Simulation summary

With r²SCAN+rVV10, we obtain for a surface O atom (bonded to 3 La, and to Hf of the adsorbate; 0.5 Å above the adsorbate-free surface's top heavy atom) beside intact adsorbed HfCp(NMe2)3 on bare h-La2O3(0001) (coverage 0.83 per nm²) a shortest O-La bond distance of 2.47 Å, a length of the longest oxygen–lanthanum bond of 2.48 Å and a distance from surface O to the bonded Hf atom of the adsorbate of 2.06 Å.